Calculated properties

## FeB-type YNi (Pnma, orthorhombic), (001) face, 8.1 Å film
DFT (PBEsol) results
electron work function: 3.17 eV

## VGe2Sb (R3m, rhombohedral), (11-20) face, 5.5 Å film
DFT (PBEsol) results
electron work function: 4.30 eV

## ZrN (zirconium(III) nitride) (P6_3/mmc, hexagonal), (10-10) face, 8.2 Å film
DFT (PBE) results
electron work function: 3.90 eV
experiment: ZrN (Fm-3m): work function = 3.9 eV

## B2 TiRu, (110) face, 8.7 Å film
DFT (PBE) results
electron work function: 4.56 eV

## LaY (R3m, rhombohedral), (11-20) face, 7.4 Å film
DFT (PBEsol) results
electron work function: 2.01 eV

## W4Re (R-3m, rhombohedral), (0001) face, 9.1 Å film
DFT (PBE) results
electron work function: 4.05 eV

## MoSeTe (R3m, rhombohedral), isolated sheet, 4 layers
DFT (LDA) results
remark: doubtful
electron work function: 5.68 eV

## CoAl3 (Pm-3m), (111) surface, 6.5 Å film
DFT (PBEsol) results
electron work function: 4.42 eV

## stage-1 LiC6, (10-10) face, 11.2 Å film
optB88-vdW results
electron work function: 5.84 eV

## D019 MoCo3 (P63/mmc), (10-10) surface, 13.3 Å film
r2SCAN+rVV10 results
remark: doubtful
electron work function: 4.61 eV

## TaNbC2 (R-3m), (11-20) surface, 9.4 Å film
DFT (PBEsol) results
electron work function: 3.99 eV

## Bi2Sb2SeTe5, neutral tellurium vacancy defect (Vac_Te) (site 3 of 5) in a sheet, 20-atom cell
DFT (PBEsol) results
remark: doubtful
electron work function: 4.62 eV

## ordered InP0.5Sb0.5, (11-20)-oriented film, about 8 Å thick (on the ordered crystal's own axes), with As for the outermost P
DFT (PBE) results
electron work function: 4.08 eV

## RuCoAl2 (P2_1, monoclinic), (100) face, 9.3 Å film
DFT (LDA) results
electron work function: 4.70 eV

## tapiolite ferrous tantalate, (100) face, 4.8 Å film
DFT (PBEsol) results
electron work function: 4.96 eV

## α-wolfram, (111) face, 4.6 Å film
DFT (PBE) results
electron work function: 3.98 eV
experiment: work function = 4.38 eV ((111) face, thermionic)

## TiZrNTe2, isolated sheet
r2SCAN+D3(BJ) results
remark: doubtful
electron work function: 4.53 eV

## FeAl (iron monoaluminide) (Pm-3m, cubic), (110) face, 10.3 Å film
DFT (LDA) results
electron work function: 4.80 eV

## L12 MnPt3, (111) face, 6.7 Å film
r2SCAN+rVV10 results
electron work function: 5.26 eV

## W3Mo (R-3m), (0001) surface, 3.7 Å film
DFT (PBEsol) results
electron work function: 4.12 eV

## PtNi3Al4 (P4/mmm, tetragonal), (110) face, 6.1 Å film
DFT (PBEsol) results
electron work function: 4.85 eV

## GaBi (P4/nmm), (100) surface, 11.7 Å film
BLYP results
electron work function: 3.94 eV

## ZrC (zirconium(IV) carbide), (001)-oriented film, about 9 Å thick, with V for the outermost Zr
DFT (PBEsol) results
electron work function: 4.76 eV

## CaGa (Cmcm), (100) surface, 7.9 Å film
DFT (PBEsol) results
electron work function: 3.05 eV